Computed values

Within r²SCAN, MgZnGe2As4 (I-4) is found to have a shear modulus of 35 GPa and a Young's modulus of 89 GPa.
Within r²SCAN, Y6Al2N (Fm-3m) is found to have a shear modulus of 45 GPa and a Young's modulus of 109 GPa.
Within r2SCAN+rVV10, parawollastonite-type cadmium metasilicate is found to have a shear modulus of 43 GPa and a Young's modulus of 116 GPa.
Ca2AgO3 (C2/c) was studied in r²SCAN, where its shear modulus equals 59 GPa and its Young's modulus equals 151 GPa.
Within r2SCAN+rVV10, GeSbAsTe (R3m) is found to have a shear modulus of 21 GPa and a Young's modulus of 52 GPa.
Y3AlN (Pm-3m) was studied in r²SCAN, where its shear modulus equals 72 GPa and its Young's modulus equals 172 GPa.
TaCu3Po4 (P-43m) was studied in r²SCAN, where its shear modulus equals 20 GPa and its Young's modulus equals 49 GPa.
Within r2SCAN+U, Cs3Cu5O4 (P21) is found to have a shear modulus of 7 GPa and a Young's modulus of 19 GPa.
Within r²SCAN, NbB2 (I41/amd) is found to have a shear modulus of 212 GPa and a Young's modulus of 514 GPa. In the lab, NbB2 (P6/mmm) shows a Young's modulus of 630 GPa.
Zn5Be4Fe3Si6O24 (P1) was studied in r2SCAN+U, where its shear modulus equals 53 GPa and its Young's modulus equals 140 GPa.
CsCu2AsO4 (I-42d) was studied in r2SCAN+U, where its shear modulus equals 6 GPa and its Young's modulus equals 16 GPa.
Within r2SCAN+rVV10, NaCa2Lu2AsSe2S2 (C2/m) is found to have a shear modulus of 43 GPa and a Young's modulus of 106 GPa.